DFT results

Task: estimate the HSE06 hybrid DFT result for MnIrO4 (I4_1md) (temperature: 300) (remark: without scattering by spins).
Answer: lattice thermal conductivity along the most conductive direction at room temperature from the Boltzmann transport equation with HSE06 62.34 W/(m·K), average isotopically pure lattice thermal conductivity at room temperature (BTE, HSE06) 54.74 W/(m·K), HSE06 lattice thermal conductivity in the a direction at room temperature from the phonon BTE 50.39 W/(m·K), BTE-calculated LTC along the b axis at room temperature using HSE06 50.39 W/(m·K) and BTE-predicted c-direction phonon thermal conductivity κph at room temperature in HSE06 62.34 W/(m·K)

Q: What does r2SCAN meta-GGA give for Sc2InO (10-11) (P6_3/mmc)?
A: The work function is 3.53 eV.